DFT results

| crystal | space group | system | method | remark | result | expt. |
|---|---|---|---|---|---|---|
| Al2SrPo4 | I422, #97 | - | RS-DDH | - | theoretical energy band gap 1.44 eV | - |
| AlV5(100) surface | Cmmm, #65 | d_slab = 6.4 Å | DFT (LDA) | - | WF 5.25 eV | - |
| Sn2In3PtSr3 | P31m, #157 | neutral In vacancy, supercell size: 27 atoms, reference: pure elements | PET-OMat-S (machine-learned potential) | - | E_f 1.16 eV | - |
| AlAgCo2(11-20) surface | P3m1, #156 | d_slab = 8.1 Å | DFT-r2SCAN | - | surface energy γ 1.33 J/m² | - |
| NpOSe | P4/nmm, #129 | neutral O vacancy, 24-atom simulation cell | DFT-r2SCAN | - | average DOS within approximately ±0.4 eV of the Fermi level 0.434 states/eV per atom; spin polarization near EF 99.30 %; total spin moment per cell 26 Bohr magnetons; highest spin moment of any atom 2.871 Bohr magnetons | - |
| MgNiP | P4/nmm | (100) surface, 7.5 Å film | DFT (LDA) | - | WF 4.47 eV | - |
| Li3PS2O2 | Fmm2, #42 | - | MACE-MPA-0 (machine-learned potential) | doubtful: it relaxed to a cell whose proportions differ from the given one's by over 8% | average volume per atom 14.4 Å³ per atom | - |
| GaZnAgTe3 | Cm, #8 | - | DFT-PBEsol | - | average volume per atom 29.2 Å³ per atom | - |
| GaInO3 II | - | Ru at the In position, 1 of 6 replaced | optB88-vdW | - | theoretical largest gap near EF 1.059 eV; theoretical E_LUMO − E_HOMO 0.000 eV | undoped GaInO3 (β-Ga2O3 type, C2/m): band gap = 3.3 eV (approximate) |
| Bi2Pd9Hf | P4/mmm, #123 | neutral N in an interstitial position, supercell size: 24 atoms, reference: pure elements | DFT-r2SCAN | - | E_f 1.17 eV | - |
| MoYN3 | P2_1/m, #11 | - | optB86b-vdW | doubtful | orientationally averaged effective hole mass (harmonic average) 0.746 m_e | - |
| Li2Ba2BiSb | Imma | - | DFT-HSE06 | - | mixing energy relative to LiBaBi and LiBaSb in the P4/nmm structure 1.315 meV atom⁻¹ | - |
| HfS | I41md | (110) surface, 17.9 Å film | PET-OMat-S (machine-learned potential) | - | surface energy γ 1.43 J/m² | - |
| Ni2GaS3 | Cc | (010) surface, 5.4 Å film | DFT-PBEsol | - | surface energy γ 0.68 J/m² | - |
| NbScO4 | I4_1/a, #88 | - | LAK | doubtful: it includes the strain energy of another functional's geometry | enthalpy of formation -3.45 eV/atom | - |
| Tl2Sn2S3 | C2/c | Ge substituting for Sn, 1 in 8 | DFT-PBEsol | - | energy of substitution 0.43 eV | - |
| Ir3Fe | P4/mmm, #123 | Ca at the Ir position (site 1 of 2), 1 of 24 replaced | DFT-PBEsol | - | energy of substitution 1.45 eV | - |
| Mg2CdZn2Se5 | I-4m2 | - | DFT-r2SCAN | - | a-axis length 4.138 angstrom; lattice parameter c 29.55 angstrom | - |
| Ga2ZnMgSr | I-4m2, #119 | - | MS2 | doubtful: it includes the strain energy of another functional's geometry | enthalpy of formation -0.33 eV/atom | - |
| Sc8C3O | R-3m, #166 | neutral O vacancy, 48-atom simulation cell | DFT-HSE06 | - | average DOS within approximately ±0.4 eV of the Fermi level 0.467 states/eV per atom | - |
| InGa6As7 | R3m | neutral Ga vacancy (site 4 of 6), 42-atom cell | DFT-r2SCAN | doubtful: the moment doesn't fit the electron count, so bands are partly filled on this k-mesh | total spin moment per cell 1.516 Bohr magnetons; highest spin moment of any atom 0.215 Bohr magnetons | - |
| In4La3Ge | I4/mcm, #140 | Sb at the Ge position, 1 of 4 replaced | DFT-HSE06 | - | energy of substitution -1.14 eV | - |
| AlCoTi2(11-20) surface | R3m, #160 | d_slab = 8.5 Å | DFT-r2SCAN | doubtful | surface energy γ 1.52 J/m² | - |
| TiCl2 | R3m, #160 | isolated sheet, number of layers: 2 | DFT (LDA) | - | IP 4.46 eV | - |
| CsSrBi | P4/nmm | (100) surface, 11.4 Å film | SCAN+rVV10 | - | IP 2.96 eV | - |
| CrLiBr4 | P2/m, #10 | - | vdW-DF-C09 | - | magnetization M 0.50 μB per atom | - |
| BaIrPtGa2 | P4/nmm | (100) surface, 4.4 Å film | DFT-r2SCAN | - | theoretical energy band gap 0.00 eV | - |
| ScY2Mg | P4mm, #99 | neutral Y vacancy (next to 4 Sc and 8 Y), supercell size: 32 atoms, reference: pure elements | OFR2 | doubtful: it includes the strain energy of another functional's geometry | E_f 2.30 eV | - |
| SrGeTeO6 | P312 | (11-20) surface, 7.6 Å film | DFT-HSE06 | - | surface energy γ 1.22 J/m² | - |
| NiSO4 | Cmcm, #63 | neutral native Ni interstitial, supercell size: 36 atoms, reference: pure elements | DFT-HSE06 | not the ground state; doubtful: it includes the strain energy of another functional's geometry | E_f 3.25 eV | - |
| Ir2Ti2Y | I4/mmm, #139 | - | DFT (LDA) | - | theoretical energy band gap 0.00 eV | - |
| ZrMg2O4 | C2/m, #12 | neutral Mg vacancy, supercell size: 42 atoms, reference: pure elements | DFT-r2SCAN | - | E_f 9.01 eV | - |